Calculated properties

1. TiN (space group Fm-3m, #225), ordered alloy with Zr substituting for 1 of 8 Ti atoms, neutral Ti7ZrN8 cell of symmetry Fm-3m, in tension along [100], other stresses relaxed: r²SCAN transverse strain (along [010], at 15% tensile strain) -2.1 %, transverse strain (along [010], at 17.5% tensile strain) -2.5 %, transverse strain (along [010], at 20% tensile strain) -2.7 %